Simulation summary

formula; system; functional; remark; result
Br substituting for one Mo atom 4.0 Å beneath the stepped Mo(321) surface; -; RPBE on rescaled rev-vdW-DF2 geometries; the same calculation in rev-vdW-DF2 missed its lab check on pure metals; E_sub (Br from HBr(g) − ½H2(g), Mo to Mo(s)) 4.24 eV
gaseous SnCl2⁺; doublet, cation of: tin dichloride; ωB97X-D3(BJ); -; "harmonic wavenumber of normal mode 1 of 3 in order of increasing frequency 99 cm-1; harmonic wavenumber of normal mode 2 of 3 in order of increasing frequency 390 cm-1; harmonic wavenumber of normal mode 3 of 3 in order of increasing frequency 424 cm-1"